Computed values

Calculations on palladium incorporated on the gallium sublattice (PdGa) in As1 Ga1 (charge 0, spin 3/2, about Td symmetry, nucleus: As with 4 Ga at 2.45 to 2.46 Å, 10.12 Å from the atom with the most spin, mean of 12 alike) with r2SCAN on HSE06 geometries (remark: the ground state is unsure; the isotropic part lacks core polarization; in a test radical the isotropic part was over 25% off the all-electron value) yield a ⁷⁵As isotropic hfcc of 4.35 MHz and a ⁷⁵As dipolar hyperfine coupling A_dip (A∥ = A_iso + 2A_dip) of 0.88 MHz.